{"formula": "cubic O5Ta2", "sg": "Fm-3m, No. 225", "case": "(100) slab", "xc": "DFT (r2SCAN)", "*H2O adsorption energy ΔE from r2SCAN [eV]": -0.95}